Sn3Li4Se8 (R-3m, #166) was studied in r2SCAN, where its total magnetic moment per atom equals 0.0 μB/atom.